First-principles data

Formula	Case	Method	Remark	Result
dimerized Si0.5Ge0.5(100)-(2×1) with all dimer atoms singly capped by chlorine	etch step (*Ge)GeCl3 + HCl(g) → *GeH + GeCl4(g) (HCl breaking the last Ge-Ge back bond; once the site has reacted with 2 Cl2), at the Ge that starts bonded to Cl at 2.17, Cl at 2.17, Cl at 2.18 and Ge at 2.57 Å, whose 2.57 Å bond breaks, 1.22 nm² cell	HSE06-D3(BJ)//r²SCAN+rVV10	includes the strain of a crowded layer; its k-points omit Γ, so the gap may be too wide; one random arrangement of the alloy	calculated band gap of the thin slab before the reaction step, including surface states 2.01 eV; position of the slab's highest filled level prior to reaction, with the vacuum level set to zero -6.87 eV; slab LUMO energy vs. vacuum before the reaction step -4.85 eV
α-cristobalite SiO2(101) slab with 4.9 single Si–OH groups per square nanometer of surface	reaction O-SiH2(NHtBu)* + OH → O-SiH(NHtBu)* + H2O (hydrogen abstraction by a radical; following O-H* + SiH2(NHtBu)2 → O-SiH2(NHtBu)* + tBuNH2; the grafted Si is bonded to one O of the surface), 1.63 nm² cell	HSE06-D3(BJ)//r²SCAN+rVV10	-	calculated thin-slab band gap including surface states before the reaction 6.12 eV; ε_HOMO of the starting slab relative to the vacuum level -7.12 eV; energy of the slab's lowest unoccupied state relative to the vacuum level before reaction -1.00 eV; calculated final-state band gap Eg of the thin slab (with surface states, without any gas-phase product) 2.91 eV; top of the slab's occupied states referenced to vacuum after the step once any gaseous product has left -5.35 eV; slab LUMO energy relative to vacuum after the reaction step (any gaseous product removed) -2.43 eV
CH3-functionalized silicon (111) with a single Si-CH3 bond at each outermost atom	etch step (*Si)3Si(CH3) + HCl(g) → (*Si)3SiCl + CH4(g) (HCl replacing CH3), 1.15 nm² cell	HSE06-D3(BJ)//r²SCAN+rVV10	its k-points omit Γ, so the gap may be too wide	calculated band gap of the thin slab before the reaction step, including surface states 1.81 eV; position of the slab's highest filled level prior to reaction, with the vacuum level set to zero -4.37 eV; slab LUMO energy vs. vacuum before the reaction step -2.56 eV; calculated thin-slab band gap including surface states at the transition state 1.53 eV; calculated electronic gap of the thin product slab (surface states included, no gas-phase products present) 1.81 eV; top of the slab's occupied states relative to vacuum at the end of the step, with any evolved gas removed -4.66 eV
clean Si(001)-2×1 whose outermost layer is P	neutral In atom on Si's site, 2.36 nm² cell	HSE06-D3(BJ)//r²SCAN+rVV10	includes a rearrangement of the surface; its k-points omit Γ, so the gap may be too wide	calculated gap of the thin slab with its surface states (with In in the third atomic layer (under a dimer row)) 0.60 eV; highest occupied level of the slab (with In in the third atomic layer (under a dimer row), relative to vacuum) -5.90 eV; lowest unoccupied level of the slab (with In in the third atomic layer (under a dimer row), relative to vacuum) -5.29 eV
amorphous Si3N4 with F and NH surface densities of 4.3 and 4.3 nm⁻², respectively	etch step (*N)SiF3 + CF4(g) → *N(CF3) + SiF4(g) (CF4 breaking the last Si-N back bond; once the site has reacted with 2 HF), at the Si that starts bonded to F at 1.57, F at 1.58, F at 1.58 and N at 1.67 Å, whose 1.67 Å bond breaks, 1.16 nm² cell	HSE06-D3(BJ)//r²SCAN+rVV10	its edge-sharing tetrahedra may be unusually reactive; one patch of a glass that a learned potential made; one site of one small amorphous model; the surface is metastable, as it has a lower form	calculated electronic gap of the thin product slab (surface states included, no gas-phase products present) 5.11 eV; top of the slab's occupied states relative to vacuum at the end of the step, with any evolved gas removed -7.04 eV; lowest unoccupied energy level of the slab relative to vacuum after the reaction step and removal of any gaseous product -1.93 eV
Ge(111) with a monolayer of H (one on each outermost Ge atom)	etch step (*Ge)3GeH + H(g) → (*Ge)2GeH2 + *Ge• (H• breaking the Ge-Ge back bond), 1.25 nm² cell	HSE06-D3(BJ)//r²SCAN+rVV10	its k-points omit Γ, so the gap may be too wide	calculated band gap of the thin slab before the reaction step, including surface states 1.82 eV; position of the slab's highest filled level prior to reaction, with the vacuum level set to zero -4.86 eV; slab LUMO energy vs. vacuum before the reaction step -3.04 eV; calculated energy gap Eg of the thin slab with its surface states after reaction, before product desorption 0.76 eV
fluorinated wurtzite ZnO(0001) at a bridging F density of 5.6 per square nanometre	etch step *ZnF + HF(g) → *ZnF-F + H (on 1 O), where F is shared with Zn and Zn (HF splitting its H-F bond), at a site with one Zn that starts bonded to O at 1.93, O at 1.93, O at 1.94 and F at 2.07 Å, 1.08 nm² cell	HSE06-D3(BJ)//r²SCAN+rVV10	the polar slab has an unscreened field	calculated band gap of the thin slab before the reaction step, including surface states 2.91 eV; position of the slab's highest filled level prior to reaction, with the vacuum level set to zero -7.64 eV; slab LUMO energy vs. vacuum before the reaction step -4.73 eV; calculated thin-slab band gap including surface states at the transition state 2.93 eV; calculated energy gap Eg of the thin slab with its surface states after reaction, before product desorption 2.93 eV
C(100)-(2×1) diamond surface bearing two H per surface dimer, one on each atom	etch step (*C)2(*CH)CH + HCl(g) → (*C)2CHCl + *CH2 (HCl breaking the C-C dimer bond), 1.01 nm² cell	HSE06-D3(BJ)//r²SCAN+rVV10	its k-points omit Γ, so the gap may be too wide; the saddle covers only a later part of the step	calculated thin-slab band gap including surface states at the transition state 2.86 eV